First-principles data

r²SCAN run on glassy Ga2O3, Ga atom (bonded to 4 O; 3.96 Å from the defect) at an O vacancy holding two H (charge 0; as two H on metals; the missing O was bonded to 3 Ga; nearest metals Ga at 1.8 Å, Ga at 1.9 Å, Ga at 2.0 Å, Ga at 2.8 Å and Ga at 3.2 Å) (remark: not checked against measurements; a learned potential made the glass; with the core hole its sign may differ) finished: Ga 1s XPS binding energy shift (initial-state approximation) referenced to the mean of all Ga sites in the defect-free film = -0.01 eV, initial-state Ga 1s core-level shift (CLS) from the same atom's binding energy in the pristine structure = -0.05 eV
r²SCAN run on amorphous multicomponent oxide with In, Ga and Zn cations in a mole ratio of 1:4:1, Ga atom (bonded to 5 O; 3.94 Å from the defect) at an O vacancy holding one H (charge -1; as H on metal; the missing O was bonded to 2 Ga and 1 Zn; nearest metals Zn at 1.6 Å, Ga at 1.7 Å, Ga at 1.9 Å, Ga at 3.2 Å and Ga at 3.2 Å) (remark: not checked against measurements; a learned potential made the glass; metals trap two of the electrons, and in HSE06 such forms are almost never as stable as charge +1; without the cell's charged background, about 0.2 eV higher per unit of positive charge; with the core hole its sign may differ) finished: Ga 1s XPS binding energy shift (initial-state approximation) referenced to the mean of all Ga sites in the defect-free film = -0.66 eV, initial-state Ga 1s core-level shift (CLS) from the same atom's binding energy in the pristine structure = 0.03 eV
r²SCAN run on amorphous multicomponent oxide with In, Ga and Zn cations in a mole ratio of 1:3:2, Ga atom (bonded to 4 O; 3.69 Å from the defect) at an O vacancy with one H 3.8 Å away (charge -1; as H on metal; the missing O was bonded to 3 Ga; the metals nearest to the vacant site are Ga at 1.4 Å, In at 2.1 Å, Zn at 2.4 Å, Ga at 3.3 Å and Ga at 3.4 Å) (remark: not checked against measurements; a learned potential made the glass; metals trap two of the electrons, and in HSE06 such forms are almost never as stable as charge +1; without the cell's charged background, about 0.2 eV higher per unit of positive charge; with the core hole its sign may differ) finished: Ga 1s XPS binding energy shift (initial-state approximation) referenced to the mean of all Ga sites in the defect-free film = -0.22 eV, initial-state Ga 1s core-level shift (CLS) from the same atom's binding energy in the pristine structure = -0.07 eV
r²SCAN run on amorphous In-Ga oxide (In:Ga = 2:1), Ga atom (with a share of the trapped electrons; neighbours O at 1.90, 1.92 and 1.92 Å; nearest metal Ga at 2.60 Å; 2.77 Å from the defect) at an O vacancy holding one H (charge -1; as H on metal; the missing O was bonded to 1 In and 2 Ga; nearest metals Ga at 1.8 Å, Ga at 2.0 Å, In at 2.4 Å, Ga at 2.8 Å and In at 3.1 Å) (remark: not checked against measurements; a learned potential made the glass; it may ionize in a larger cell; metals trap two of the electrons, and in HSE06 such forms are almost never as stable as charge +1; without the cell's charged background, about 0.2 eV higher per unit of positive charge; with the core hole its sign may differ) finished: Ga 1s XPS binding energy shift (initial-state approximation) referenced to the mean of all Ga sites in the defect-free film = -0.01 eV, initial-state Ga 1s core-level shift (CLS) from the same atom's binding energy in the pristine structure = -0.04 eV
r²SCAN run on amorphous In-Ga mixed oxide with a molar In-to-Ga ratio of 1:2, Ga atom (bonded to 4 O; to 5 O without the defect; 2.58 Å from the defect) at an O vacancy (charge +2; the missing O was bonded to 1 In and 2 Ga; nearest metals In at 2.4 Å, Ga at 2.5 Å, Ga at 2.6 Å, Ga at 2.8 Å and Ga at 3.2 Å) (remark: not checked against measurements; a learned potential made the glass; includes a lasting rearrangement of the glass; without the cell's charged background, about 0.2 eV higher per unit of positive charge; with the core hole its sign may differ) finished: Ga 1s XPS binding energy shift (initial-state approximation) referenced to the mean of all Ga sites in the defect-free film = -0.04 eV, initial-state Ga 1s core-level shift (CLS) from the same atom's binding energy in the pristine structure = -0.07 eV
r²SCAN run on amorphous multicomponent oxide with In, Ga and Zn cations in a mole ratio of 1:3:6, Ga atom (bonded to 4 O; 3.67 Å from the defect) at an O vacancy (charge 0; the missing O was bonded to 1 Ga and 3 Zn; nearest metals Ga at 1.6 Å, Zn at 1.7 Å, Zn at 1.8 Å, Zn at 2.7 Å and Zn at 3.0 Å) (remark: not checked against measurements; a learned potential made the glass; with the core hole its sign may differ) finished: Ga 1s XPS binding energy shift (initial-state approximation) referenced to the mean of all Ga sites in the defect-free film = 0.07 eV, initial-state Ga 1s core-level shift (CLS) from the same atom's binding energy in the pristine structure = -0.12 eV
r²SCAN run on amorphous In-Ga-Zn oxide (In:Ga:Zn = 3:2:1), Ga atom (bonded to 4 O; 3.77 Å from the defect) at an O vacancy holding one H (charge +1; as H on metal; the missing O was bonded to 2 In and 1 Ga; nearest metals Ga at 1.8 Å, In at 2.2 Å, In at 2.3 Å, In at 3.6 Å and Ga at 3.7 Å) (remark: not checked against measurements; a learned potential made the glass; without the cell's charged background, about 0.2 eV higher per unit of positive charge; with the core hole its sign may differ) finished: Ga 1s XPS binding energy shift (initial-state approximation) referenced to the mean of all Ga sites in the defect-free film = -0.36 eV, initial-state Ga 1s core-level shift (CLS) from the same atom's binding energy in the pristine structure = 0.10 eV
r²SCAN run on amorphous Ga-Zn mixed oxide with a molar Ga-to-Zn ratio of 2:1, Ga atom (bonded to 5 O; 3.92 Å from the defect) at an O vacancy holding one H (charge +1; as H on metal; the missing O was bonded to 2 Ga and 1 Zn; nearest metals Ga at 1.6 Å, Zn at 1.9 Å, Ga at 2.1 Å, Zn at 3.4 Å and Zn at 3.7 Å) (remark: not checked against measurements; a learned potential made the glass; without the cell's charged background, about 0.2 eV higher per unit of positive charge; with the core hole its sign may differ) finished: Ga 1s XPS binding energy shift (initial-state approximation) referenced to the mean of all Ga sites in the defect-free film = -0.49 eV, initial-state Ga 1s core-level shift (CLS) from the same atom's binding energy in the pristine structure = -0.32 eV
r²SCAN run on amorphous In-Ga mixed oxide with a molar In-to-Ga ratio of 3:1, Ga atom (bonded to 4 O; 3.56 Å from the defect) at an O vacancy holding two H (charge 0; as two H on metals; the missing O was bonded to 2 In and 2 Ga; nearest metals Ga at 1.8 Å, In at 2.3 Å, Ga at 2.5 Å, In at 2.6 Å and Ga at 3.5 Å) (remark: not checked against measurements; a learned potential made the glass; with the core hole its sign may differ) finished: Ga 1s XPS binding energy shift (initial-state approximation) referenced to the mean of all Ga sites in the defect-free film = 0.10 eV, initial-state Ga 1s core-level shift (CLS) from the same atom's binding energy in the pristine structure = 0.17 eV
r²SCAN run on amorphous In-Ga mixed oxide with a molar In-to-Ga ratio of 1:5, Ga atom (bonded to 4 O; 3.52 Å from the defect) at an O vacancy holding two H (charge +2; as one H on metal and a hydroxyl; the missing O was bonded to 3 Ga; nearest metals Ga at 1.9 Å, Ga at 1.9 Å, Ga at 3.1 Å, Ga at 3.8 Å and Ga at 3.9 Å) (remark: not checked against measurements; a learned potential made the glass; without the cell's charged background, about 0.2 eV higher per unit of positive charge; with the core hole its sign may differ) finished: Ga 1s XPS binding energy shift (initial-state approximation) referenced to the mean of all Ga sites in the defect-free film = 0.60 eV, initial-state Ga 1s core-level shift (CLS) from the same atom's binding energy in the pristine structure = 0.70 eV
r²SCAN run on amorphous Ga-Zn oxide (Ga:Zn = 1:1), Ga atom (bonded to 4 O; 3.50 Å from the defect) at an O vacancy holding one H (charge -1; as H on metal; the missing O was bonded to 2 Ga and 1 Zn; nearest metals Ga at 1.7 Å, Ga at 2.0 Å, Zn at 2.2 Å, Ga at 3.6 Å and Ga at 3.6 Å) (remark: not checked against measurements; a learned potential made the glass; metals trap two of the electrons; without the cell's charged background, about 0.2 eV higher per unit of positive charge; with the core hole its sign may differ) finished: Ga 1s XPS binding energy shift (initial-state approximation) referenced to the mean of all Ga sites in the defect-free film = -0.30 eV, initial-state Ga 1s core-level shift (CLS) from the same atom's binding energy in the pristine structure = -0.11 eV
r²SCAN run on amorphous Ga-Zn mixed oxide with a molar Ga-to-Zn ratio of 5:1, Ga atom (bonded to 4 O; to 5 O without the defect; 2.12 Å from the defect) at an O vacancy with one H 3.9 Å away (charge +1; as H on metal; the missing O was bonded to 3 Ga; the metals nearest to the vacant site are Ga at 1.8 Å, Ga at 2.1 Å, Ga at 2.4 Å, Ga at 2.9 Å and Ga at 3.2 Å) (remark: not checked against measurements; a learned potential made the glass; without the cell's charged background, about 0.2 eV higher per unit of positive charge; with the core hole its sign may differ) finished: Ga 1s XPS binding energy shift (initial-state approximation) referenced to the mean of all Ga sites in the defect-free film = 0.72 eV, initial-state Ga 1s core-level shift (CLS) from the same atom's binding energy in the pristine structure = 0.33 eV
r²SCAN run on amorphous In-Ga-Zn oxide (In:Ga:Zn = 1:1:4), Ga atom (bonded to 4 O; 3.60 Å from the defect) at an O vacancy holding one H (charge +1; as H on metal; the missing O was bonded to 2 In and 2 Zn; nearest metals In at 1.9 Å, Zn at 2.0 Å, Zn at 2.2 Å, In at 3.0 Å and Ga at 3.0 Å) (remark: not checked against measurements; a learned potential made the glass; without the cell's charged background, about 0.2 eV higher per unit of positive charge; with the core hole its sign may differ) finished: Ga 1s XPS binding energy shift (initial-state approximation) referenced to the mean of all Ga sites in the defect-free film = 0.14 eV, initial-state Ga 1s core-level shift (CLS) from the same atom's binding energy in the pristine structure = -0.04 eV
r²SCAN run on amorphous In-Ga-Zn oxide (In:Ga:Zn = 2:3:1), Ga atom (bonded to 4 O; 2.97 Å from the defect) at interstitial H (charge +1; as a hydroxyl; nearest metals Ga at 2.4 Å, In at 2.5 Å, Ga at 2.5 Å, Ga at 2.8 Å and Ga at 3.0 Å) (remark: not checked against measurements; a learned potential made the glass; includes a lasting rearrangement of the glass; without the cell's charged background, about 0.2 eV higher per unit of positive charge; with the core hole its sign may differ) finished: Ga 1s XPS binding energy shift (initial-state approximation) referenced to the mean of all Ga sites in the defect-free film = -0.40 eV, initial-state Ga 1s core-level shift (CLS) from the same atom's binding energy in the pristine structure = 0.01 eV
r²SCAN run on amorphous In-Ga oxide (In:Ga = 1:1), Ga atom (bonded to 4 O; 3.33 Å from the defect) at an O vacancy holding one H (charge -1; as H on metal; the missing O was bonded to 3 In and 1 Ga; nearest metals In at 1.6 Å, Ga at 1.7 Å, In at 2.4 Å, In at 2.4 Å and Ga at 3.6 Å) (remark: not checked against measurements; a learned potential made the glass; metals trap two of the electrons, and in HSE06 such forms are almost never as stable as charge +1; without the cell's charged background, about 0.2 eV higher per unit of positive charge; with the core hole its sign may differ) finished: Ga 1s XPS binding energy shift (initial-state approximation) referenced to the mean of all Ga sites in the defect-free film = -0.13 eV, initial-state Ga 1s core-level shift (CLS) from the same atom's binding energy in the pristine structure = -0.12 eV
r²SCAN run on amorphous multicomponent oxide with In, Ga and Zn cations in a mole ratio of 3:1:2, Ga atom (neighbours O at 1.86, 1.91, 1.98 and 2.13 Å; H at 1.66 Å; nearest metal Zn at 3.15 Å; 1.66 Å from the defect) at an O vacancy holding two H (charge 0; as two H on metals; the missing O was bonded to 2 In, 1 Ga and 1 Zn; nearest metals In at 2.0 Å, In at 2.2 Å, Ga at 2.3 Å, Zn at 2.8 Å and Ga at 3.3 Å) (remark: not checked against measurements; a learned potential made the glass; includes a lasting rearrangement of the glass; with the core hole its sign may differ) finished: Ga 1s XPS binding energy shift (initial-state approximation) referenced to the mean of all Ga sites in the defect-free film = 0.21 eV, initial-state Ga 1s core-level shift (CLS) from the same atom's binding energy in the pristine structure = 0.51 eV